DFT results

Crystal	Symmetry	System	Method	Remark	Result
SbB3N2P2	P3m1	-	HSE06	doubtful: it includes the strain energy of another functional's geometry	formation energy -0.01 eV/atom
rhombohedral Sc4Ag2CuAl	R-3m, rhombohedral	-	PET-OMat-S (machine-learned potential)	-	formation energy -0.32 eV/atom
trigonal WSn2S2Se4	P3m1, trigonal	at 3 GPa	r2SCAN+rVV10	-	theoretical band gap 0.00 eV
tetragonal Rb2GeH5F	I4mm, tetragonal	constrained to the Rb2SiH5F lattice	HSE06	-	mean distance to the nearest neighbour 1.968 Å; mean distance from the Ge site to its 6 nearest neighbours 1.712 Å